{"formula": "As2 P6 Sr5", "sg": "C2/m", "case": "at a temperature of 600 K", "xc": "r2SCAN+rVV10", "median mean free path of heat-carrying phonons [nm]": 21, "v_median of heat-carrying phonons [km s⁻¹]": 2.5, "κ-weighted median phonon relaxation time [ps]": 6.5}
{"formula": "β-zinc orthoarsenite", "case": "at a temperature of 300 K", "xc": "r2SCAN", "κL,a [W m⁻¹ K⁻¹]": 1.4, "lattice thermal conductivity along the b axis [W m⁻¹ K⁻¹]": 2.4, "phonon thermal conductivity parallel to c [W m⁻¹ K⁻¹]": 1.2}